DFT results

formula	space group	case	functional	remark	result
amorphous 5:1:6 indium-gallium-zinc oxide	-	O atom (bonded to 2 In and 1 Zn; 3.65 Å from the defect) at an O vacancy holding one H (charge +1; as H on metal; the missing O was bonded to 3 In and 1 Zn; nearest metals Zn at 2.0 Å, In at 2.3 Å, In at 2.4 Å, In at 2.8 Å and In at 2.8 Å)	HSE06 on r²SCAN geometries	such values missed their lab check; a learned potential made the glass	¹⁷O C_Q 4.37 MHz
one Ti atom dissolved in the fluorosilicate dielectric (SiOF) with 7% F	-	in charge state 0, mean value across supercells	DD-PBE0 on r²SCAN geometries	not checked against measurements; the glass is a bond-switching model; charge or spin leaves the guest in some cells; a lower path may be missing	Em for migration 10 Å away from the lowest-energy site 2.31 eV
polar orthorhombic (Pca21) HfO2 with Ba on 6.25% of the cation sites and Nb on 12.5% of the cation sites	-	0 GPa, Hf26Nb4Ba2O64 quasirandom supercell, single configuration, single domain, 1-axis on the long axis, 3-axis on the polarization vector as defined from cubic fluorite	DFT (PBEsol)	not checked against measurements	piezoelectric stress coefficient e33 -1.43 C m⁻²; piezoelectric stress coefficient e31 -2.27 C m⁻²; piezoelectric stress coefficient e32 -2.10 C m⁻²; piezoelectric stress coefficient e15 -0.36 C m⁻²; piezoelectric stress coefficient e24 0.59 C m⁻²
reaction Zr(C2H4)Cp2Cl* → ZrCp2Cl* + C2H4* on Al-terminated D023-ZrAl3(110)	-	-	rev-vdW-DF2	this method missed its lab check; a lower path, on which other bonds change too, may exist; the barrier may be far too high, as the path may not begin at the reactant's lowest pose	activation barrier relative to the adsorbed reactant 0.61 eV
N at the Σ9 (114)[1-10] symmetric tilt grain boundary in bcc W	-	one solute atom per 0.85 nm²	DFT (PBEsol)	the same calculation in r2SCAN missed its lab check	min E_seg vs. interstitial solute in bulk W (E_seg < 0: segregation favored) -2.53 eV
O on C's site with added H near the interface of nitrided SiO2 on the polar faces of 4H-SiC	-	3.3 Å into 4H-SiC from interface 1, Si face (0001) of 4H-SiC against nitrided SiO2	r2SCAN meta-GGA	one site in one model; the same calculation in HSE06 missed its lab check	(+1/0) charge transition level above the VBM of 4H-SiC 2.38 eV
the reaction Mo(C6H6)* → Mo(cyclo[CCHCHCHCHCH])* + H* on Mo/Si-terminated tetragonal MoSi2(110)	-	-	harmonic transition-state theory on RPBE//rev-vdW-DF2	-	log10 of the forward rate coefficient in s⁻¹ at 200 °C 0.0; log10 of the forward rate coefficient in s⁻¹ at 300 °C 2.2; log10 of the forward rate coefficient in s⁻¹ at 400 °C 3.7; 300 °C reverse rate constant per site at unit coverages, log10(k/s⁻¹) 7.9
carbon	Fd-3m, cubic	O at a substitutional site, net magnetization 1 μB (q = -1), 0 μB (q = -2)	HISS	-	ΔQ in the one-dimensional configuration coordinate diagram (-1/-2) 0.67 amu^½ Å; largest atom displacement on changing charge state, -1/-2 0.15 Å
amorphous SiO2 with 4.1 OH groups/nm²	-	C atom (in C4H10AlO; bonded to 3 H and Al) of the adsorbed product of the step O-H* + AlMe2(OiPr) → O-AlMe(OiPr)* + CH4, areal coverage of 0.69 per square nanometer	r²SCAN ΔSCF on r²SCAN+rVV10 geometries	its lab check passed, but had no case like this; one small patch, and a learned potential made the glass; the surface is metastable, as it has a lower form; the product may have lower forms	EB(C 1s) (adsorbate-free surface E_vac = 0, calibrated to one experimental line) 289.12 eV
zinc-blende gallium arsenide	F-43m, cubic	Fe interstitial defect, charge +2, spin 2, about C3v symmetry, nucleus: Ga with 4 As at 2.44 to 2.51 Å, 5.12 Å from the atom with the most spin	PBEsol on HSE06 geometries	-	Voronoi spin population of the atom -0.004 electrons
4H-silicon carbide	-	Cl on the C site paired with Ti on the Si site, 4H polytype, charge 0, spin 1/2, on the quasi-cubic site of C and the quasi-cubic site of Si, about Cs symmetry, nucleus: Ti with 4 C at 1.96 to 2.39 Å, 1 Cl at 2.41 Å and 1 Si at 2.64 Å, part of the defect and with the most spin	HSE06 hybrid DFT	transition-metal guests' couplings missed their lab check; the ground state is unsure; much of the isotropic part may be the PAW potential's error; the orbital term is left out, and may be large	A_iso(⁴⁷Ti) 36.2 MHz
wurtzite aluminum nitride	-	Hf on the Al site paired with Hf on the Al site, charge +1, spin 1/2, about Cs symmetry, nucleus: Hf with 4 N at 2.03 to 2.08 Å, part of the defect and with the most spin, mean of 2 alike	HSE06 hybrid DFT	hardly checked against measurements for such a metal; the orbital term is left out, and may be large; the isotropic part lacks core polarization	A_iso(¹⁷⁷Hf) 45.8 MHz; dipolar ¹⁷⁷Hf hyperfine coupling constant T (A∥ = a_iso + 2T) 24.8 MHz